Simulation summary

## interfacial O in the Rh(111)/N-TiN(111) coincidence interface (N-terminated TiN), solute occupying the most open Rh site, one per 1.00 nm², surface cells matched 16:13, rotated by 13.9°, TiN strained -0.4% and -0.4%
r2SCAN meta-GGA results
remark: not checked against measurements; an idealized interface, with no sites tried inside the TiN; the solute relaxes over 1 Å off that site
solute trapping energy relative to an interstitial site in bulk Rh, negative if trapped: -0.14 eV

## carbon at the coincidence-lattice interface between Rh(111) and the N-terminated (000$\bar{1}$) face of wurtzite-structure AlN, Γ = 1/0.75 atoms/nm², 4:3 interface supercell, twisted by 30°, AlN lattice strained -0.1% and -0.1%
RPBE results
remark: not checked against measurements; an idealized interface, with no sites tried inside the AlN
impurity segregation energy at the preferred site with respect to an interstitial position in bulk Rh (negative = exothermic): -0.40 eV

## H in the symmetric tilt Σ3(111)/[1$\bar{1}$0] GB of fcc Rh, one impurity atom per 0.75 nm²
r2SCAN meta-GGA results
remark: this method missed its lab check
impurity segregation energy at the preferred site with respect to an interstitial position in bulk Rh (negative = exothermic): 0.00 eV

## N solute at the CSL-matched Rh(111)‖Ti(0001) interface, substituting for Rh 2.2 Å from the interface plane, towards the Ti, one solute atom per 1.00 nm², matched at 16:13 surface cells, rotated by 13.9°, Ti strained by 1.6% and 1.6%
r2SCAN meta-GGA results
remark: not checked against measurements; an idealized interface, with no sites tried inside the Ti; an atom of the other material was displaced; the solute relaxes over 1 Å off that site
solute trapping energy relative to an interstitial site in bulk Rh, negative if trapped: -5.38 eV